Calculated properties

compound & space group & theory & remark & result \\
\hline
tetragonal calcium yttrium sulfide CaYS$_{2}$ & P4/mmm & PET-OMAD-S (machine-learned potential) & - & Voigt–Reuss–Hill shear modulus 43.30 GPa; modulus of elasticity (Hill average) 109.7 GPa; elastic modulus C$_{11}$ 129.8 GPa; elastic modulus C$_{12}$ 84.51 GPa; elastic modulus C$_{13}$ 21.72 GPa; elastic modulus C$_{33}$ 191.0 GPa \\
Nb4Rh & I4/m & SevenNet-l3i5 (machine-learned potential) & - & Voigt–Reuss–Hill shear modulus 30.72 GPa; modulus of elasticity (Hill average) 87.17 GPa; elastic modulus C$_{11}$ 214.6 GPa; elastic modulus C$_{12}$ 148.8 GPa; elastic modulus C$_{13}$ 162.3 GPa; elastic modulus C$_{33}$ 240.8 GPa \\
monoclinic TaAu$_{5}$ intermetallic & C2/m & EAM (force field) & doubtful: it relaxed to a cell whose proportions differ from the given one's by over 8% & Voigt–Reuss–Hill shear modulus 16.80 GPa; modulus of elasticity (Hill average) 48.55 GPa; polycrystalline Poisson's ratio ν (Hill average) 0.445; polycrystalline longitudinal elastic wave velocity v$_{l}$ 3.027 km s⁻¹; transverse elastic wave velocity in the polycrystal 0.953 km s⁻¹; Debye characteristic temperature from elastic data 124.6 K \\
hexagonal calcium nickel copper silicide CaNiCuSi & P$\bar{6}$m2 & PET-OMat-S (machine-learned potential) & - & Voigt–Reuss–Hill shear modulus 38.94 GPa; modulus of elasticity (Hill average) 99.42 GPa; elastic modulus C$_{11}$ 188.1 GPa; elastic modulus C$_{12}$ 67.62 GPa; elastic modulus C$_{13}$ 26.18 GPa; elastic modulus C$_{33}$ 99.34 GPa \\